First-principles data

- Al2F9V [P-3m1]: r2SCAN+U and HSE06 static ε_r 5
- Fe2OTe3Zn2 [P-4m2]: r2SCAN and PBEsol+U static ε_r 18
- AlInSe3 [Cmc21]: r2SCAN and r2SCAN+rVV10 static ε_r 11
- double perovskite O6Sr2UZn: DFT-r2SCAN static ε_r 17
- CaVSi2O6 [C2/c]: r2SCAN+U and HSE06 static ε_r 8
- O5Se2Zn [Pbcn]: DFT-r2SCAN static ε_r 11
- CaZnSi3O8 [P-1]: DFT-r2SCAN static ε_r 6
- Cl3CsV [P63/mmc]: r2SCAN+U+rVV10 and HSE06 static ε_r 6
- BMnO3 [C2/c]: r2SCAN+U and HSE06 static ε_r 10
- CoF12P2 [P-1]: r2SCAN+U+rVV10 and HSE06 static ε_r 4
- MgO5Sn2 [Cmcm]: DFT-r2SCAN static ε_r 9
- YPS4 [P-1]: r2SCAN and r2SCAN+rVV10 static ε_r 8
- TaVO5 [P21/c]: DFT-r2SCAN static ε_r 32
- Ba2CaSnTe4 [P2/m]: r2SCAN and r2SCAN+rVV10 static ε_r 23
- Sr2P2S6 [P21/c]: DFT-r2SCAN static ε_r 8
- Bi4PbTe7 [P-3m1]: r2SCAN and r2SCAN+rVV10 static ε_r 82